{"formula": "VTa4", "sg": "R-3m", "xc": "PET-OMAD-S (machine-learned potential)", "compression modulus [GPa]": 174}